DFT results

1. reaction Ir(C2H4)2(acac)* → Ir(CH3C(O)CHC(CH2)O)(C2H4)2* + H* on Ir(100), acac: acetylacetonate: harmonic transition-state theory on r²SCAN+rVV10//rev-vdW-DF2 (remark: the same calculation in rev-vdW-DF2 missed its lab check on barriers; it probably has a faster way to split) log10(k$_f$/s⁻¹) at 200 °C 9.0, log10(k$_f$/s⁻¹) at 300 °C 9.7, log10(k$_f$/s⁻¹) at 400 °C 10.2, log10 of the reactive sticking coefficient at 300 °C 0.0
2. reaction Rh(CH2CHCHCH2)(Cp)* → Rh(CH2CHCHCH2)* + (Cp)* on Rh(211) precovered with 1.7 (Cp) per nm², lateral cell area: 1.78 nm²: harmonic transition-state theory on RPBE//rev-vdW-DF2 (remark: the layer rearranges into a higher form than its reference, and a lower one may exist; the search may have missed a lower arrangement of the layer; may be too fast, as any rise to the separated fragments isn't counted; the reactant is unbound in this method, so this means little) log10(k$_f$/s⁻¹) at 200 °C 11.6, log10(k$_f$/s⁻¹) at 300 °C 11.8, log10(k$_f$/s⁻¹) at 400 °C 12.0
3. ALD surface step (CH$_3$)$_3$CNH$_2$* + O* → CH$_3$C(CH$_2$)(CH$_3$)NH$_2$* + OH* on Ru(0001) with 9.8 nm⁻² of preadsorbed O, lateral cell area: 1.02 nm²: harmonic transition-state theory on r²SCAN+rVV10//rev-vdW-DF2 (remark: the same calculation in rev-vdW-DF2 missed its lab check on clean surfaces' barriers; may be too fast, as any rise to the separated fragments isn't counted) log10 of the forward rate constant in site⁻¹ s⁻¹ at 200 °C and unit coverages -3.7, log10 of the forward rate constant in site⁻¹ s⁻¹ at 300 °C and unit coverages -1.0, log10 of the forward rate constant in site⁻¹ s⁻¹ at 400 °C and unit coverages 1.0
4. splitting of Mo(C$_6$H$_6$)$_2$* into co-products Mo(C$_6$H$_6$)* and C$_6$H$_6$* on the (321) face of molybdenum: harmonic transition-state theory on r²SCAN+rVV10//rev-vdW-DF2 (remark: the same calculation in rev-vdW-DF2 missed its lab check on barriers; an adsorbate's ring lies on the surface, and has nearly left its metal; close to its periodic image, so may depend on the cell's size; the barrier may be too low, as DFT didn't follow the whole path; DFT didn't follow the whole path; an earlier saddle may be higher) log10(k$_f$/s⁻¹) at 200 °C 11.9, log10(k$_f$/s⁻¹) at 300 °C 12.0, log10(k$_f$/s⁻¹) at 400 °C 12.1, base-10 logarithm of the per-site reverse rate constant in s⁻¹ at 300 °C and unit coverages 5.2